Simulation summary

- bare amorphous Al2O3, Cl atom (in Cl3Hf; bonded to Hf, and to Al of the surface) of reacted HfCl4 (split into Cl3Hf (on Al and O) and Cl (on Al)), coverage 0.90 per nm²: PBEsol ΔSCF on r²SCAN+rVV10 geometries (remark: not checked against measurements; one small patch, and a learned potential made the glass; other products may be lower) chemical shift ΔE_b of the chlorine 2p3/2 binding energy relative to chlorine bonded to hafnium in HfCl4 vapour -0.05 eV
- interstitial O in amorphous In-Ga-Zn oxide (In:Ga:Zn = 3:2:1), at a site where it rests at charge 0 as a peroxide ion, with O bonded to In at 2.14 Å, In at 2.14 Å, and O bonded to Zn at 1.96 Å, In at 2.24 Å, Zn at 2.30 Å: DD-PBE0 (remark: a learned potential made the glass; not checked against measurements, and a related check on crystals missed; a single hole may be bound too weakly; one site in one model) effective Hubbard correlation energy U of the defect -0.14 eV
- clean Si(001)-2×1 with a single Sb atom immediately beneath the site, reaction SiH3CH3(g) → SiH2CH3* + H* (dissociative adsorption) at the two atoms of one dimer (bare Si and bare Si), 2.36 nm² cell: rev-vdW-DF2//r²SCAN+rVV10 (remark: r2SCAN+rVV10 missed its lab check on barriers) barrier height referenced to the adsorbed state 0.41 eV, ΔE_TS with reactants at infinite separation as reference -0.06 eV, reverse activation energy 1.84 eV
- 2H-AlN, Re-on-Al substitution (Re_Al), neutral, 1e20 defects/cm³, averaged over directions: r²SCAN + T-matrix and Boltzmann transport (remark: this method missed its lab check) lattice thermal conductivity at 300 K with defect scattering from the mass difference only 121 W/m-K, κ_L (300 K, defect IFC perturbation only) 202 W/m-K
- aqueous cleavage of the In-O bond of In(OH)2(H2O)-OZn(OH)(H2O)2 (a cluster model of an oxide of In, Ga, Zn or Sn, such as IGZO or ITO) by H2O2 (keeping its O-O bond), 3 further explicit waters, etchant at 1 mol/L, a path on which the metal first binds the new group: ωB97M-V/SMD//B3LYP-D4 (remark: this method missed its lab check; includes the metal's uptake of water; the metal may hold too few waters; forms with a further bridge, which can be much lower, were left out) Gibbs free energy of the reactant complex relative to the separated reactants at 25 °C -0.1 kJ mol⁻¹, activation free energy from the separated reactants to the first transition state (In–O bond formation) at 25 °C 10.5 kJ mol⁻¹, relative Gibbs energy of intermediate 1 (bond intact, new group other than H2O on the metal center, 25 °C, separated reactants = 0) 1.8 kJ mol⁻¹, ΔG(separated reactants → TS2) at 25 °C (H transfer) 2.3 kJ mol⁻¹, G(INT2) − G(separated reactants) at 25 °C (bond intact, new non-aqua ligand on the metal) -5.4 kJ mol⁻¹, ΔG(separated reactants → H-transfer TS3) at 25 °C 26.7 kJ mol⁻¹
- gaseous SiCl(NCO), name: chloro(isocyanato)silicon: ωB97X-D3(BJ) energy of zero-point vibrations 0.416 eV, harmonic wavenumber of the lowest-frequency vibration 64 cm⁻¹, maximum harmonic wavenumber ν̃_max 2359 cm⁻¹
- intermetallic NiAl [Pm-3m, #221], randomly placed Ni atoms on Al sites, 2.8 per 100 lattice sites, or 6% of the Al sites: GGA-PBEsol typical nearest-neighbor distance d(Al–Al) 2.84 Å, typical d_NN(Al→Ni) 2.45 Å, typical nearest-neighbor distance d(Ni–Ni) 2.81 Å
- gas-phase electron-impact dissociative ionization As(SH)3 + e⁻ → SH⁺ + As(SH)2 + 2e⁻: ωB97M-V//ωB97X-D3(BJ) (remark: not checked against measurements) thermochemical threshold E_th(0 K) 12.82 eV
- SiHBr3(ads) on TiSi2(021) (C49 structure, Si termination, a < c < b): detailed balance with unit sticking on rev-vdW-DF2 (remark: this method missed its lab check on binding energies) log10 of the rate constant for desorption in s⁻¹ at 200 °C 12.9, log10 of the rate constant for desorption in s⁻¹ at 300 °C 13.5, log10 of the rate constant for desorption in s⁻¹ at 400 °C 13.9
- amorphous InZnO_x (In/Zn = 5/1), O atom (neighbours In at 2.05 Å (which has 5 O), In at 2.20 Å (5 O), In at 2.23 Å (6 O); 2.36 Å from the defect) at an O vacancy (charge +1; the missing O was bonded to 3 In; nearest metals In at 1.9 Å, In at 2.0 Å, In at 2.1 Å, In at 3.5 Å and In at 3.8 Å): r²SCAN (remark: a learned potential made the glass; it may ionize in a larger cell; this form is never the stable one in HSE06) s-projected atomic spin population (PAW sphere) 0.006 electrons, l = 1 projected spin population in the atom's PAW augmentation sphere 0.034 electrons
- hcp Ru [P6_3/mmc, #194], B_i diffusion, path: the lowest for long-range travel along one line: r²SCAN (remark: the same calculation in PBEsol missed its lab check) pressure derivative of the migration barrier, dE_m/dP 2.0 Å3, strain derivative of the migration barrier for biaxial strain in the (001) plane (tensile positive) -299 meV/%, slope of the hopping barrier versus tensile strain for uniaxial loading along [100] -110 meV/%
- a-SiO2 with F coverage of 4.1 nm⁻², surface Si atom (bonded to F and 2 O, and to C of the adsorbate; 1.5 Å below the adsorbate-free surface's top heavy atom) beside reacted AlMe3 (split into C2H6Al (on F and O) and CH3 (on Si)), coverage 0.69 per nm²: r²SCAN+rVV10 (remark: one small patch, and a learned potential made the glass; the surface is metastable, as it has a lower form; other products may be lower) bond length d(Si-F) 1.60 Å, minimum bond distance r_min(Si–O) 1.63 Å, distance from Si to its farthest bonded O neighbor 1.65 Å, bond length between surface Si and adsorbate C 1.82 Å